{"compound": "a-InGaZnO4 cooled at a rate of 3 × 10¹² K/s", "system": "In atom (neighbours O at 2.05, 2.10, 2.15, 2.17 and 2.37 Å; nearest metal Ga at 3.03 Å; 4.1 Å from the defect) at an O vacancy holding one H (charge 0; as H on metal; the missing O was bonded to 1 In, 1 Ga and 1 Zn; nearest metals Zn at 1.7 Å, In at 2.0 Å, Ga at 2.4 Å, Ga at 3.4 Å and Ga at 3.6 Å)", "method": "r2SCAN", "remark": "not checked against measurements; a learned potential made the glass; this method's Ga and In couplings were 30 to 70% too small in two measured radicals; the isotropic part lacks core polarization; this form is never the stable one in HSE06", "isotropic hyperfine constant A_iso of ¹¹⁵In [MHz]": 52.3, "principal ¹¹⁵In hyperfine coupling constant of least magnitude [MHz]": 51.6, "A_mid(¹¹⁵In) (hyperfine principal value of intermediate magnitude) [MHz]": 51.9, "principal hyperfine parameter A_ii of ¹¹⁵In (largest in magnitude) [MHz]": 53.3}